First-principles data

Calculations on HfTiCN (#160) with r²SCAN yield a density of 9.55 g/cc, a ΔE vs. competing phases of 52 meV per atom, a cohesion energy of 7.37 eV atom⁻¹ and a density of states at the Fermi level of 0.30 per eV per atom.